Task: estimate the HSE06 result for AlLa3O6 [Cmc2_1].
Answer: heat of formation -3.47 eV atom⁻¹

Task: estimate the PBEsol+DMFT at 600 K result for perovskite F3KNi (double counting: following, kelvin: 600).
Answer: magnetic-ion contribution to the states at the poorer edge of the DMFT gap (0 if there is no gap or a wide band sets it) 87 %

In experiments on F3MnNa (Pnma), the density is 3.508 g/cm³ (X-ray density).
Task: estimate the r²SCAN result for perovskite F3MnNa.
Answer: ρ 3.58 g/cm^3, energy relative to competing phases -10 meV atom⁻¹ and cohesive energy (E_coh) 4.32 eV atom⁻¹

Task: estimate the r²SCAN+U+rVV10 result for BeMn2Si2O7 [P-421m].
Answer: calculated Eg^dir 3.86 eV